First-principles data

Q: What does LAK on r2SCAN geometries give for an O atom (bonded to 3 In and 1 Zn; to 2 In and 2 Zn without the defect; 2.44 Å from the defect) at an O vacancy holding one H (charge +1; as H on metal; the missing O was bonded to 2 In and 2 Zn; nearest metals Zn at 1.8 Å, Zn at 2.0 Å, In at 2.1 Å, In at 3.0 Å and In at 3.7 Å) in amorphous ternary oxide containing indium and zinc in a mole ratio of 2 to 1 (remark: such values missed their lab check; a learned potential made the glass; includes a lasting rearrangement of the glass)?
A: The NQCC C_Q for ¹⁷O is -2.41 MHz.

Q: What does r2SCAN meta-GGA give for an O atom (bonded to 2 In and 2 Zn; 3.85 Å from the defect) at interstitial H (charge -1; as H on metal; nearest metals Zn at 1.8 Å, In at 1.9 Å, In at 2.3 Å, Zn at 2.8 Å and Zn at 3.2 Å) in amorphous ternary oxide containing indium and zinc in a mole ratio of 1 to 2 (remark: such values missed their lab check; a learned potential made the glass; usually not the lowest form at this charge; includes a lasting rearrangement of the glass)?
A: The NQCC C_Q for ¹⁷O is -2.53 MHz and the quadrupolar asymmetry is 0.26.

Q: What does r2SCAN meta-GGA give for an O atom (bonded to 4 In; 3.13 Å from the defect) at an O vacancy holding one H (charge +1; as H on metal; the missing O was bonded to 4 In; nearest metals In at 2.1 Å, In at 2.2 Å, In at 2.3 Å, In at 2.8 Å and In at 3.8 Å) in amorphous 4:1:1 indium-gallium-zinc oxide (remark: such values missed their lab check; a learned potential made the glass; the sign means little, as η is near 1)?
A: The NQCC C_Q for ¹⁷O is 2.64 MHz and the quadrupolar asymmetry is 0.97.

Q: What does HSE06 on r2SCAN geometries give for an O atom (bonded to 3 In and 1 Zn; 3.67 Å from the defect) at interstitial H (charge +1; as a hydroxyl; nearest metals In at 2.7 Å, In at 2.8 Å, Zn at 2.9 Å, Zn at 2.9 Å and Ga at 3.1 Å) in amorphous In-Ga-Zn oxide (In:Ga:Zn = 1:1:2) (remark: such values missed their lab check; a learned potential made the glass)?
A: The NQCC C_Q for ¹⁷O is -2.18 MHz.

Task: estimate the LAK on r2SCAN geometries result for an O atom (bonded to 2 In, 1 Ga and 1 Zn at 1.82 to 2.47 Å) in amorphous 2:3:1 indium-gallium-zinc oxide (defect-free, melt-quenched sample 6) (remark: such values missed their lab check; a learned potential made the glass; the sign means little, as η is near 1).
Answer: NQCC C_Q for ¹⁷O -2.76 MHz

Q: What does r2SCAN meta-GGA give for an O atom (bonded to 3 In; 2.75 Å from the defect) at an O vacancy (charge +2; the missing O was bonded to 2 In and 2 Ga; nearest metals In at 2.1 Å, Ga at 2.2 Å, In at 2.2 Å, Ga at 2.5 Å and Ga at 3.7 Å) in amorphous ternary oxide containing indium and gallium in a mole ratio of 2 to 1 (remark: such values missed their lab check; a learned potential made the glass)?
A: The NQCC C_Q for ¹⁷O is 4.66 MHz and the quadrupolar asymmetry is 0.28.

Task: estimate the LAK on r2SCAN geometries result for an O atom (bonded to 3 Ga; 1.93 Å from the defect) at an O vacancy holding two H (charge +2; as one H on metal and a hydroxyl; the missing O was bonded to 2 Ga and 1 Zn; nearest metals Ga at 1.8 Å, Ga at 1.9 Å, Zn at 2.6 Å, Ga at 2.9 Å and Ga at 3.7 Å) in amorphous 1:4:1 indium-gallium-zinc oxide (remark: such values missed their lab check; a learned potential made the glass).
Answer: NQCC C_Q for ¹⁷O 4.75 MHz

Task: estimate the HSE06 on r2SCAN geometries result for an O atom (bonded to 3 Ga; 2.63 Å from the defect) at an O vacancy holding two H (charge +2; as one H on metal and a hydroxyl; the missing O was bonded to 2 Ga and 1 Zn; nearest metals Zn at 1.7 Å, Ga at 1.8 Å, Ga at 3.1 Å, Ga at 3.3 Å and Ga at 3.3 Å) in amorphous ternary oxide containing gallium and zinc in a mole ratio of 2 to 1 (remark: such values missed their lab check; a learned potential made the glass; includes a lasting rearrangement of the glass).
Answer: NQCC C_Q for ¹⁷O 4.70 MHz

Task: estimate the r2SCAN meta-GGA result for an O atom (bonded to 3 In; 3.66 Å from the defect) at an O vacancy with one H 2.7 Å away (charge -1; as H on metal; the missing O was bonded to 1 In, 1 Ga and 1 Zn; the metals nearest to the vacant site are Zn at 1.8 Å, In at 1.8 Å, In at 2.8 Å, In at 2.9 Å and Ga at 3.1 Å) in amorphous 4:2:3 indium-gallium-zinc oxide (remark: such values missed their lab check; a learned potential made the glass; metals trap two of the electrons, and in HSE06 such forms are almost never as stable as charge +1; the sign means little, as η is near 1).
Answer: NQCC C_Q for ¹⁷O -4.08 MHz and quadrupolar asymmetry 0.97

Q: What does LAK on r2SCAN geometries give for an O atom (bonded to 1 In and 2 Ga at 1.87 to 2.18 Å) in amorphous ternary oxide containing indium and gallium in a mole ratio of 1 to 1 (defect-free, melt-quenched sample 7) (remark: such values missed their lab check; a learned potential made the glass; the sign means little, as η is near 1)?
A: The NQCC C_Q for ¹⁷O is -4.27 MHz.

Task: estimate the r2SCAN meta-GGA result for an O atom (bonded to 1 In and 2 Ga; 3.17 Å from the defect) at an O vacancy (charge 0; the missing O was bonded to 1 In and 2 Ga; nearest metals Ga at 1.6 Å, Ga at 1.6 Å, In at 2.9 Å, Ga at 3.1 Å and Zn at 3.1 Å) in amorphous 1:2:1 indium-gallium-zinc oxide (remark: such values missed their lab check; a learned potential made the glass).
Answer: NQCC C_Q for ¹⁷O 5.83 MHz and quadrupolar asymmetry 0.51

Q: What does r2SCAN meta-GGA give for an O atom (bonded to 4 In; 3.55 Å from the defect) at an O vacancy with one H 4.2 Å away (charge -1; as H on metal; the missing O was bonded to 2 In and 1 Zn; the metals nearest to the vacant site are In at 1.6 Å, In at 1.8 Å, Zn at 2.2 Å, Zn at 2.6 Å and In at 3.4 Å) in low-density a-InGaZnO4 (ρ = 5.24 g/cm³) (remark: such values missed their lab check; a learned potential made the glass; metals trap two of the electrons, and in HSE06 such forms are almost never as stable as charge +1)?
A: The NQCC C_Q for ¹⁷O is 2.52 MHz and the quadrupolar asymmetry is 0.28.

Task: estimate the LAK on r2SCAN geometries result for an O atom (bonded to 2 In and 2 Zn; 2.97 Å from the defect) at an O vacancy holding two H (charge +2; as one H on metal and a hydroxyl; the missing O was bonded to 4 Zn; nearest metals Zn at 1.7 Å, Zn at 2.0 Å, Zn at 2.2 Å, Zn at 2.6 Å and In at 3.1 Å) in amorphous ternary oxide containing indium and zinc in a mole ratio of 1 to 5 (remark: such values missed their lab check; a learned potential made the glass; includes a lasting rearrangement of the glass).
Answer: NQCC C_Q for ¹⁷O 2.25 MHz

Q: What does HSE06 on r2SCAN geometries give for an O atom (bonded to 3 Ga; 2.86 Å from the defect) at an O vacancy holding one H (charge -1; as H on metal; the missing O was bonded to 3 Ga; nearest metals Ga at 1.4 Å, Ga at 1.9 Å, Ga at 2.0 Å, Ga at 3.2 Å and Ga at 3.5 Å) in amorphous ternary oxide containing indium and gallium in a mole ratio of 1 to 5 (remark: such values missed their lab check; a learned potential made the glass; metals trap two of the electrons, and in HSE06 such forms are almost never as stable as charge +1)?
A: The NQCC C_Q for ¹⁷O is 5.41 MHz.

Task: estimate the HSE06 on r2SCAN geometries result for an O atom (bonded to 3 In and 1 Ga; 3.89 Å from the defect) at an O vacancy holding one H (charge -1; as H on metal; the missing O was bonded to 1 In, 1 Ga and 1 Zn; nearest metals In at 1.9 Å, Ga at 2.0 Å, Zn at 2.4 Å, In at 2.5 Å and Ga at 3.0 Å) in amorphous 3:2:1 indium-gallium-zinc oxide (remark: such values missed their lab check; a learned potential made the glass; it may ionize in a larger cell; metals trap two of the electrons, and in HSE06 such forms are almost never as stable as charge +1; includes a lasting rearrangement of the glass).
Answer: NQCC C_Q for ¹⁷O -2.24 MHz

Task: estimate the HSE06 on r2SCAN geometries result for an O atom (bonded to 2 In and 2 Zn; 3.59 Å from the defect) at an O vacancy (charge +2; the missing O was bonded to 2 In and 2 Zn; nearest metals Zn at 2.1 Å, Zn at 2.2 Å, In at 2.3 Å, In at 2.8 Å and In at 3.3 Å) in amorphous ternary oxide containing indium and zinc in a mole ratio of 1 to 1 (remark: such values missed their lab check; a learned potential made the glass).
Answer: NQCC C_Q for ¹⁷O 3.80 MHz

Q: What does LAK on r2SCAN geometries give for an O atom (bonded to 2 Ga and 1 Zn; 2.49 Å from the defect) at interstitial H (charge -1; as H on metal; nearest metals Zn at 1.6 Å, Ga at 2.1 Å, Ga at 2.4 Å, Zn at 3.0 Å and Zn at 3.1 Å) in amorphous Ga-Zn oxide (Ga:Zn = 1:1) (remark: such values missed their lab check; a learned potential made the glass; usually not the lowest form at this charge)?
A: The NQCC C_Q for ¹⁷O is 4.59 MHz.

Task: estimate the LAK on r2SCAN geometries result for an O atom (bonded to 1 Ga and 2 Zn at 1.83 to 1.99 Å) in amorphous ternary oxide containing gallium and zinc in a mole ratio of 5 to 1 (defect-free, melt-quenched sample 3) (remark: such values missed their lab check; a learned potential made the glass).
Answer: NQCC C_Q for ¹⁷O 5.31 MHz

Q: What does HSE06 on r2SCAN geometries give for an O atom (bonded to 2 In, 1 Ga and 1 Zn; 3.59 Å from the defect) at an O vacancy holding two H (charge +2; as one H on metal and a hydroxyl; the missing O was bonded to 3 In and 1 Zn; nearest metals In at 2.1 Å, In at 2.2 Å, Zn at 2.7 Å, In at 2.7 Å and Zn at 2.9 Å) in amorphous In-Ga-Zn oxide (In:Ga:Zn = 3:1:1) (remark: such values missed their lab check; a learned potential made the glass)?
A: The NQCC C_Q for ¹⁷O is 2.16 MHz.

Task: estimate the r2SCAN with semicore states result for an O atom (bonded to 1 In, 1 Ga and 2 Zn at 2.01 to 2.13 Å) in amorphous 5:1:6 indium-gallium-zinc oxide (defect-free, melt-quenched sample 5) (remark: such values missed their lab check; a learned potential made the glass).
Answer: NQCC C_Q for ¹⁷O -1.84 MHz

Q: What does r2SCAN with semicore states give for an O atom (bonded to 4 In at 2.14 to 2.26 Å) in amorphous ternary oxide containing indium and zinc in a mole ratio of 5 to 1 (defect-free, melt-quenched sample 6) (remark: such values missed their lab check; a learned potential made the glass)?
A: The NQCC C_Q for ¹⁷O is 2.52 MHz.

Task: estimate the LAK on r2SCAN geometries result for an O atom (bonded to 4 In at 2.11 to 2.27 Å) (the higher in coupling of 2 such) in amorphous 10:1:1 indium-gallium-zinc oxide (defect-free, melt-quenched sample 5) (remark: such values missed their lab check; a learned potential made the glass; the sign means little, as η is near 1).
Answer: NQCC C_Q for ¹⁷O 2.88 MHz

Q: What does r2SCAN meta-GGA give for an O atom (bonded to 2 In and 1 Ga; 3.73 Å from the defect) at interstitial H (charge +1; as a hydroxyl; nearest metals Zn at 2.3 Å, Ga at 2.5 Å, Ga at 2.6 Å, In at 2.6 Å and In at 2.9 Å) in amorphous 2:1:3 indium-gallium-zinc oxide (remark: such values missed their lab check; a learned potential made the glass)?
A: The NQCC C_Q for ¹⁷O is 4.12 MHz and the quadrupolar asymmetry is 0.66.

Q: What does r2SCAN meta-GGA give for an O atom (bonded to 1 In and 2 Ga; 3.69 Å from the defect) at interstitial H (charge -1; as a hydroxyl; nearest metals Ga at 2.3 Å, Ga at 2.4 Å, Ga at 2.6 Å, Ga at 3.0 Å and In at 3.3 Å) in amorphous ternary oxide containing indium and gallium in a mole ratio of 1 to 2 (remark: such values missed their lab check; a learned potential made the glass; metals trap two of the electrons, and in HSE06 such forms are almost never as stable as charge +1)?
A: The NQCC C_Q for ¹⁷O is 4.81 MHz and the quadrupolar asymmetry is 0.16.